Simulation summary

At the PBEsol level, an AuTlP$_{2}$(11$\bar{2}$0) slab [R3m, No. 160] (4.0 Å film) shows a γ$_{surf}$ of 0.42 J/m^2.
At the PBEsol level, a film, in (110) orientation, of gallium phosphide (about 10 Å thick, with As for the outermost P) shows a nearest-neighbor distance averaged over all atoms of 2.348 angstrom, a thickness excluding van der Waals radii of 8.386 angstrom and a separation between a replacement atom and the closest atom in the rest of the thin film of 2.392 angstrom.
At the PBE level, a (100) film of VO2 (about 11 Å thick) shows a DOS within ~0.2 eV of E$_{F}$ of 0.442 states/eV per atom, a spin polarisation near the Fermi level of 92.53 % and a highest spin magnetic moment among all atomic sites of 1.279 μ_B.
At the PBEsol level, the (10-10) surface of AgPd2AuSn2 [P-3m1] (12.1 Å film) (remark: doubtful: the cells may differ in a second way, such as a distortion that only some of them made, so their differences needn't come from the stated change) shows a γ$_{surf}$ of 0.96 J/m^2.
According to optB88-vdW, Pt$_{3}$NiGe$_{2}$Si$_{2}$ [Pm, No. 6] has a cell volume per atom of 15.8 A^3/atom.
According to PBE, a NiRuGe$_{2}$(010) slab [Pmn2$_{1}$, No. 31] (11.3 Å film) has a γ$_{surf}$ of 2.18 J/m^2.
According to r2SCAN, the (010) surface of NbWMo2 [Cmm2] (9.1 Å film) has a DOS within ~0.2 eV of E$_{F}$ of 0.746 states/eV per atom.
At the PBEsol level, Al$_{4}$Mg [P$\bar{1}$, No. 2] shows a DOS within ~0.4 eV of E$_{F}$ of 0.395 states/eV per atom.
At the r2SCAN level, Cd$_{2}$MgS$_{3}$ [P6$_{3}$mc, No. 186] shows a lattice parameter a of 4.117 angstrom and a lattice parameter c of 20.03 angstrom.
At the PBEsol level, an isolated sheet of MoW$_{2}$S$_{4}$Se$_{2}$ (remark: doubtful) shows a CBM depth below vacuum of 4.07 eV.
At the PW91 level, a GaIn$_{4}$Sb$_{5}$(100) slab [Imm2, No. 44] (4.6 Å film) shows a CBM depth below vacuum of 3.55 eV.
At the PET-OMat-S (machine-learned potential) level, the (010) surface of Sr2PdZnSi6 [Cm] (4.4 Å film) shows a γ$_{surf}$ of 0.65 J/m^2.